{"compound": "FeCl2 surface with (10-14) orientation", "system": "reaction Fe(NH3)2* + 2 Cl* → Fe vacancy + FeCl2(NH3)2(g) at a top Fe atom (originally bonded to 5 Cl), periodic surface cell, 1.50 nm² in area", "method": "HSE06-D3(BJ)//r2SCAN+rVV10", "remark": "not checked against measurements; includes a rearrangement of the surface; the vacancy's form may be peculiar to r2SCAN+rVV10", "desorption energy of the etch product [eV]": 3.21}
{"compound": "amorphous Ga-Zn oxide (Ga:Zn = 1:1)", "system": "Zn atom (bonded to 4 O; 3.96 Å from the defect) at an O vacancy (charge 0; the missing O was bonded to 2 Ga and 2 Zn; nearest metals Ga at 1.2 Å, Ga at 1.6 Å, Zn at 2.4 Å, Zn at 2.4 Å and Zn at 3.4 Å)", "method": "LAK on r2SCAN geometries", "remark": "such values missed their lab check; a learned potential made the glass", "quadrupole coupling C_Q of ⁶⁷Zn [MHz]": 29.5}
{"compound": "silicon-rich hydrogenated amorphous silicon nitride (SiN:H) with 13% H (modelled as Si52N56H16)", "system": "reaction Si-N + HCl → Si-Cl + H-N of one molecule with one Si-N bond, at one 1.76 Å bond picked for a low product, with the attacked Si bonded to 1 H, 2 N and 1 Si, and the leaving N to 3 Si at angles of 119° and 125° to the bond", "method": "r2SCAN+rVV10", "remark": "not checked against measurements; the glass is a bond-switching model", "energy of the molecule beside the bond before it reacts (relative to the free gas and the empty glass) [eV]": -0.38}
{"compound": "sapphire (alumina)", "system": "substitutional zinc impurity at the aluminum site paired with a substitutional gallium impurity at the aluminum site, charge +1, spin 1, about C1 symmetry, nucleus: Zn with 6 O at 1.92 to 2.23 Å, part of the defect, 2.23 Å from the atom with the most spin", "method": "PBEsol on HSE06 geometries", "remark": "HSE06, which gave the structure, may spread the hole too far", "quadrupole coupling eQVzz/h of ⁶⁷Zn [MHz]": -8.00, "net spin on the atom (in its Voronoi cell) [electrons]": 0.192}
{"compound": "*Al(CH3)2Cl decomposition to *Al(CH3)Cl + *CH3 over the Al-terminated (100) facet of RuAl already covered by 13.0 F adatoms per nm²", "system": "slab area 1.07 × 10⁻¹⁴ cm² per cell", "method": "r2SCAN+rVV10//rev-vdW-DF2", "remark": "the same calculation in rev-vdW-DF2 missed its lab check on clean surfaces' barriers; the barrier may be too high, as the path starts above the reactants' lowest state; the surface itself rearranges; the layer rearranges into a higher form than its reference, and a lower one may exist; any barrier to entering the layer is left out", "energy of the transition state relative to the gas-phase reactant [eV]": -0.84}
{"compound": "amorphous indium zinc oxide with an atomic In:Zn ratio of 5:1", "system": "O atom (bonded to 3 In; 3.32 Å from the defect) at an O vacancy holding two H (charge +2; as one H on metal and a hydroxyl; the missing O was bonded to 2 In and 1 Zn; nearest metals Zn at 1.8 Å, In at 2.2 Å, In at 2.5 Å, In at 3.4 Å and In at 3.4 Å)", "method": "HSE06 on r2SCAN geometries", "remark": "such values missed their lab check; a learned potential made the glass; the sign means little, as η is near 1", "quadrupole coupling C_Q of ¹⁷O [MHz]": -4.30}
{"compound": "cobalt", "space_group": "P63/mmc", "system": "(20-23) face, miscut from (10-11), no reconstruction, short first interlayer spacing on the terrace, second-lowest-energy step-edge termination (PBEsol), minimum coordination number 7 at Co", "method": "RPBE on rescaled PBEsol geometries", "remark": "not checked against measurements", "surface energy [J/m²]": 2.24, "experiment": "Co (phase not stated): mean surface energy 2.282 J/m² (high temperature, printed temperature unit doubtful)"}
{"compound": "t-phase ZrO2 (P42/nmc) doped with 6.25% Sc (cation-site basis) and 3.12% H (anion-site basis)", "system": "relaxed lattice parameters and positions (zero stress), one Zr30Sc2O62H2 SQS, no configurational averaging", "method": "r2SCAN+rVV10", "remark": "this method missed its lab check", "mean static permittivity (at fixed strain)": 45.1, "lowest principal static permittivity (at fixed strain)": 18.8, "middle principal static permittivity (at fixed strain)": 57.4, "highest principal static permittivity (at fixed strain)": 59.0}
{"compound": "m-HfO2(010) with TiN(001) top and bottom electrodes", "system": "Hf atom (bonded to 6 O at 2.04 to 2.37 Å and 1 N at 2.63 Å; 2.3 Å from the defect's centre; 2.7 Å into the monoclinic HfO2(010) from the electrode's outer plane) at an O vacancy (2.2 Å into the monoclinic HfO2(010) from the electrode's outer plane) in a stack", "method": "PBEsol ΔSCF on r2SCAN geometries", "remark": "atoms' shifts narrowly missed their lab check; one small model of the interface; the stack has a lower, rebuilt form; a final state screened by an electron from the metal, up to 1 eV under the poorly screened one; the oxide's binding energies are probably too high", "difference of the Hf 4f binding energy from that of gaseous HfF4 (the solid's counted from the Fermi level, and the gas's from the vacuum level) [eV]": -8.26}
{"compound": "α-quartz silica", "space_group": "P3221", "system": "missing silicon atom paired with a substitutional phosphorus impurity at the silicon site, most favourable atomic arrangement for each defect charge", "method": "hybrid DFT (HSE06)", "remark": "the supercell may bias an open shell's anisotropy; depends on the cell's size; not checked against measurements", "lowest principal value of the elastic dipole (positive if it expands the crystal) (charge 0) [eV]": -25.8, "middle principal value of the elastic dipole (positive if it expands the crystal) (charge 0) [eV]": 1.9, "highest principal value of the elastic dipole (positive if it expands the crystal) (charge 0) [eV]": 10.1}
{"compound": "gaseous Sn(NCO)4", "system": "name: tetrakis(isocyanato)tin", "method": "binary-encounter-Bethe (BEB) theory on Hartree-Fock orbitals with an ωB97M-V threshold", "remark": "this method missed its lab check", "peak total electron-impact ionization cross section [Å²]": 17.7}
{"compound": "amorphous phase of HfAl2O5", "system": "reaction Al-O + H2 → Al-H + H-O of one molecule with one Al-O bond, for cleavage of one 1.73 Å bond chosen for its low final-state energy, with attack on Al bound to 4 O and the leaving O bridging 3 Al at 116° and 125° to the cleaved bond", "method": "r2SCAN+rVV10", "remark": "a learned potential made the glass", "zero-point correction to the energy of the molecule beside the bond before it reacts (relative to the free gas and the empty glass) [eV]": 0.15}
{"compound": "rhombohedral yttrium oxyfluoride", "space_group": "R-3m", "system": "substitutional cobalt impurity at the yttrium site", "method": "DD-RSH-CAM", "remark": "less sure for a partly filled d or f shell; the host's gap may be too wide; this method missed its lab check", "transition level above valence band (0/-1) [eV]": 3.50, "transition level below conduction band (0/-1) [eV]": 5.02, "transition level above valence band (-1/-2) [eV]": 7.65, "transition level below conduction band (-1/-2) [eV]": 0.88}
{"compound": "cubic Sc2O3", "space_group": "Ia-3", "system": "F on O's site next to interstitial H, charge 0, C1 symmetry, local vibrational mode: the highest of 3", "method": "HSE06 at r2SCAN's lattice", "harmonic wavenumber (80-site cell, one k-point) [cm-1]": 1454}
{"compound": "amorphous Si3N4 surface bearing 4.3 fluorine atoms and 4.3 NH groups per square nanometer", "system": "etch step (*N)SiF3 + FNO(g) → *N(NO) + SiF4(g) (FNO breaking the last Si-N back bond; once the site has reacted with 2 HF), at the silicon atom originally bound to fluorine at 1.57, 1.58 and 1.58 Å and to nitrogen at 1.67 Å, with the 1.67 Å bond being cleaved, 1.16 nm² slab model", "method": "HSE06-D3(BJ)//r2SCAN+rVV10", "remark": "r2SCAN+rVV10 missed its lab check on barriers; a lower path may exist; its edge-sharing tetrahedra may be unusually reactive; one patch of a glass that a learned potential made; one site of one small amorphous model; the surface is metastable, as it has a lower form", "transition-state energy (relative to the separated reactants) [eV]": 0.29}
{"compound": "Ta4N5", "space_group": "I4/m", "system": "diffusion of interstitial zirconium", "method": "optB86b-vdW on r2SCAN geometries", "remark": "not checked against measurements", "migration barrier (in all three dimensions) [eV]": 5.54, "solution energy at the highest saddle (against bulk Zr) [eV]": 4.62}
{"compound": "monoclinic hafnium oxide", "space_group": "P21/c", "system": "substitutional silicon impurity at the hafnium site paired with a substitutional niobium impurity at the hafnium site, charge -2, spin 1/2, about C1 symmetry, nucleus: O with 1 Si at 1.65 Å, 1 Hf at 2.11 Å and 1 Nb at 2.16 Å, 2.16 Å from the atom with the most spin", "method": "r2SCAN on HSE06 geometries", "remark": "may be spin-contaminated; in a test radical the isotropic part was over 25% off the all-electron value", "isotropic ¹⁷O hyperfine coupling a [MHz]": 48.2, "axial ¹⁷O hyperfine coupling b (A∥ = a + 2b) [MHz]": 11.1}
{"compound": "HfO2/SiO2/Si(001)", "system": "Si atom (bonded to 1 H at 1.57 Å and 3 Si at 2.35 to 2.39 Å; bonded to the added H; 1.9 Å into the Si from the Si/SiO2 interface at the channel's upper face) at interstitial H (charge +1; 0.9 Å into the Si from the Si/SiO2 interface at the channel's upper face) in a stack", "method": "HSE06 ΔSCF", "remark": "atoms' shifts narrowly missed their lab check; one small model of the interface; the frozen core made Si's shifts 12% too large in test molecules", "core-level Si 2p binding-energy shift (relative to the same atom without the defect) [eV]": 1.23}
{"compound": "wurtzite beryllium oxide", "space_group": "P63mc", "system": "diffusion of beryllium-site calcium via beryllium vacancies, path: the lowest for long-range travel within one plane, charge -2", "method": "hybrid DFT (HSE06)", "remark": "not checked against measurements", "migration barrier [eV]": 2.20}
{"compound": "amorphous indium gallium oxide with an atomic In:Ga ratio of 2:1", "system": "O atom (neighbours Ga at 1.83 Å (which has 4 O), Ga at 1.88 Å (4 O), In at 2.45 Å (7 O), In at 2.62 Å (6 O)), quenched, defect-free, sample ID 1, 1 eV broadening applied, energy calibrant: measured ZnO peak", "method": "r2SCAN with half a core hole", "remark": "not checked against measurements; a learned potential made the glass", "peak cross-section of the O K-edge absorption (1st of 3 peaks) [Mb]": 1.12, "peak cross-section of the O K-edge absorption (2nd of 3 peaks) [Mb]": 1.09, "peak cross-section of the O K-edge absorption (3rd of 3 peaks) [Mb]": 0.58}
{"compound": "clean Ge(001)-2x1", "system": "reaction GeH3C4H9(g) → GeH2C4H9* + H* (dissociative adsorption) at neighbouring atoms of two dimers in one row (bare Ge and bare Ge), slab model with a 2.56 nm² lateral cell", "method": "r2SCAN+rVV10", "remark": "this method missed its lab check on barriers; a state with two lone dangling bonds may have a lower, spin-polarized form", "activation barrier (from the adsorbed state) [eV]": 0.57, "transition-state energy (relative to the separated reactants) [eV]": -0.14, "reverse barrier [eV]": 1.62, "overall barrier (largest rise from any state to a later one) [eV]": 0.57}
{"compound": "Si₂Ge≡Si• defect at a HfO2/SiO2 dielectric on Si0.5Ge0.5(001) pseudomorphic to Si", "system": "0.5 Å into the Si0.5Ge0.5 from interface 1, the upper (001) face of Si0.5Ge0.5 against SiO2, total charge 0, reaction: Si-H → bare Si + H in a nearby bond", "method": "HSE06 + transition-state theory with a kT/h prefactor", "remark": "one path at one site in one model; this method missed its lab check", "log10 of the zero-point-corrected forward rate per second (at 125 °C)": -18.3, "log10 of the zero-point-corrected forward rate per second (at 400 °C)": -5.3}
{"compound": "W in place of one Ru atom in the top plane of the Ru(10-11) surface", "method": "BEEF-vdW on rescaled rev-vdW-DF2 geometries", "remark": "the same calculation in rev-vdW-DF2 missed its lab check on pure metals", "substitution energy (W taken from solid W, Ru returned to solid Ru) [eV]": 0.13, "segregation energy (from the like site 4.4 Å deep, negative if this site is favored) [eV]": 0.40}
{"compound": "amorphous SnO2", "system": "one Ne atom, at one cell's lowest site, centred 1.49 Å from the nearest atom of the undisturbed glass, closest contact Ne to O 2.38 Å", "method": "r2SCAN on r2SCAN+rVV10 geometries", "remark": "not checked against measurements; a learned potential made the glass; bonds of the glass change", "solution energy (from the free gas, negative if bound) [eV]": 0.68}